DD-RSH-CAM run on alpha-quartz germania (P3121), substitutional Gd impurity at the Ge site finished: r_min(Gd–O), charge state q = +3 = 1.99 Å, displacement of Gd from the lattice site in charge state +3 = 2.09 Å, r_min(Gd–O), charge state q = +2 = 2.06 Å, displacement of Gd from the lattice site in charge state +2 = 1.25 Å, r_min(Gd–O), charge state q = 0 = 2.08 Å, displacement of Gd from the lattice site in charge state 0 = 0.54 Å